With PBE+D3(BJ), we obtain for hexagonal Mo$_{2}$WNbS$_{8}$ [P-6m2, no. 187] (under 1.5 GPa) a density of states within about 0.4 eV of the Fermi level of 0.187 states/eV per atom.
With PBEsol, we obtain for orthorhombic Cu$_{6}$SbAsSe$_{8}$ [Amm2, no. 38] a density of states within about 0.4 eV of the Fermi level of 0.390 states/eV per atom.
Calculations on orthorhombic Pd$_{2}$Ge [Pnma, no. 62] with PBE yield a density of states within about 0.4 eV of the Fermi level of 0.238 states/eV per atom.
With PBEsol, we obtain for MnFe2CoNi8 [Pmm2] a density of states within about 0.4 eV of the Fermi level of 0.849 states/eV per atom, a spin polarisation near the Fermi level of -37.12 % and a largest spin moment on one atom of 3.154 μB.
Calculations on La2Ru3Fe3Si4 [P2/m] (-1.5% uniaxial strain along [010]) with PBE yield a density of states within about 0.4 eV of the Fermi level of 0.836 states/eV per atom, a spin polarisation near the Fermi level of -44.26 %, a largest spin moment on one atom of 1.553 μB and a uniaxial stress, positive in tension of -1.873 GPa.
Calculations on Ga3B3N4Sb2 [P3m1] with PBE+rVV10L yield a density of states within about 0.4 eV of the Fermi level of 0.194 states/eV per atom.
Calculations on hexagonal VTa$_{5}$N$_{6}$ [P-6, no. 174] (under uniaxial strain of +0.5% in the [1-100] direction) with PBEsol yield a density of states within about 0.4 eV of the Fermi level of 0.183 states/eV per atom, an energy relative to the unstrained cell of 0.337 meV/atom and a uniaxial stress, positive in tension of 2.144 GPa.
Calculations on Au3InBi4 [P-3m1] (on the lattice of Au3InSn4) with LAK yield a density of states within about 0.4 eV of the Fermi level of 0.370 states/eV per atom.
Calculations on monoclinic SnSi$_{3}$ [P2$_{1}$/m, no. 11] (with the lattice vectors of GeSi$_{3}$) with optB88-vdW (remark: doubtful) yield a density of states within about 0.4 eV of the Fermi level of 0.109 states/eV per atom.
Calculations on HfZrTi4N6 [C2/m] with PBEsol yield a density of states within about 0.4 eV of the Fermi level of 0.399 states/eV per atom.
Calculations on tetragonal PtCo$_{2}$Fe$_{3}$ [P4/mmm, no. 123] ((001) plane strained biaxially by -0.75%) with PBEsol yield a density of states within about 0.4 eV of the Fermi level of 1.020 states/eV per atom, a spin polarisation near the Fermi level of -46.42 %, a largest spin moment on one atom of 2.710 μB and a mean in-plane stress, positive in tension of -0.651 GPa.
With optB86b-vdW, we obtain for ZrSiCSn [P3m1] a density of states within about 0.4 eV of the Fermi level of 0.463 states/eV per atom.
With optB88-vdW, we obtain for monoclinic MoWTe$_{4}$ [P2$_{1}$/m, no. 11] a density of states within about 0.4 eV of the Fermi level of 0.328 states/eV per atom.
With rev-vdW-DF2, we obtain for orthorhombic NiPtTi$_{2}$Si$_{2}$ [Pmn2$_{1}$, no. 31] ((010) plane strained biaxially by -0.75%) a density of states within about 0.4 eV of the Fermi level of 0.463 states/eV per atom.
Calculations on orthorhombic VTaN$_{2}$ [Amm2, no. 38] with PBEsol yield a density of states within about 0.4 eV of the Fermi level of 0.156 states/eV per atom.
Calculations on trigonal Ti$_{4}$HfSe$_{10}$ [P-3m1, no. 164] (under 3 GPa) with r2SCAN+rVV10 yield a density of states within about 0.4 eV of the Fermi level of 0.236 states/eV per atom.
Calculations on Pd3Ni5Si8 [Cm] (+3% uniaxial strain along [001], other dimensions held) with PBEsol yield a density of states within about 0.4 eV of the Fermi level of 0.319 states/eV per atom.
With vdW-DF-cx, we obtain for monoclinic Ti$_{3}$Zr$_{3}$Hf$_{2}$N$_{8}$ [P2/m, no. 10] ((001) plane strained biaxially by -4.5%) a density of states within about 0.4 eV of the Fermi level of 0.316 states/eV per atom, an energy relative to the unstrained cell of 108.9 meV/atom and a mean in-plane stress, positive in tension of -40.11 GPa.
Calculations on orthorhombic Co$_{3}$W [Pmmm, no. 47] (non-spin-polarized) with PBE yield a density of states within about 0.4 eV of the Fermi level of 1.389 states/eV per atom.
With r²SCAN, we obtain for orthorhombic Ru$_{2}$ZrPb$_{3}$O$_{9}$ [Cmmm, no. 65] a density of states within about 0.4 eV of the Fermi level of 0.242 states/eV per atom, a spin polarisation near the Fermi level of -85.25 % and a largest spin moment on one atom of 1.087 μB.
Calculations on Hf2Ti3TaN6 [Cm] with r²SCAN yield a density of states within about 0.4 eV of the Fermi level of 0.369 states/eV per atom.
Calculations on monoclinic Ti$_{3}$NbO$_{8}$ [P2/m, no. 10] with LAK (remark: doubtful) yield a density of states within about 0.4 eV of the Fermi level of 0.308 states/eV per atom.
With PBEsol, we obtain for monoclinic Ni$_{3}$CoTa$_{4}$Si$_{4}$ [Pm, no. 6] (remark: doubtful: the average over energy may be far from the value at the Fermi level itself, and can even change the other way) a density of states within about 0.4 eV of the Fermi level of 0.588 states/eV per atom.
Calculations on tetragonal Li$_{4}$Fe$_{4}$As$_{3}$Bi [P4mm, no. 99] (non-spin-polarized) with PBE yield a density of states within about 0.4 eV of the Fermi level of 0.675 states/eV per atom.